Calculated properties

Calculations on Al5CoY (P4/mmm) (uniaxially strained by +2% along [100]) with MACE-MPA-0 (machine-learned potential) (remark: without LO-TO splitting) yield a highest-frequency Γ mode without LO–TO splitting of 370 cm^-1. Calculations on Li2CsF3 (Immm) (at the lattice parameters of RbLi2F3) with DFT-PBEsol (remark: without LO-TO splitting) yield a highest-frequency Γ mode without LO–TO splitting of 452 cm^-1. Calculations on Zn2Ag3Ca (Cmmm) with DFT-PBEsol (remark: without LO-TO splitting) yield a highest-frequency Γ mode without LO–TO splitting of 218 cm^-1. With hybrid DFT (HSE06), we obtain for AlCu2Pd (F-43m) (remark: without LO-TO splitting) a highest-frequency Γ mode without LO–TO splitting of 269 cm^-1. Calculations on CrHfSi2C4 (P3m1) with HISS (remark: without LO-TO splitting) yield a highest-frequency Γ mode without LO–TO splitting of 905 cm^-1. With DFT (r2SCAN), we obtain for CdSiF6 (R-3) (+1% biaxial strain in the (10-10) plane) (remark: without LO-TO splitting) a highest-frequency Γ mode without LO–TO splitting of 709 cm^-1. With DFT (r2SCAN), we obtain for CuAg2Mg (I4/mmm) (under biaxial strain of -1.2% in the (110) plane) (remark: without LO-TO splitting) a highest-frequency Γ mode without LO–TO splitting of 268 cm^-1. With DFT-PBEsol, we obtain for Hg2CuBS4 (I-4) (uniaxially strained by -0.75% along [100]) (remark: without LO-TO splitting) a highest-frequency Γ mode without LO–TO splitting of 617 cm^-1.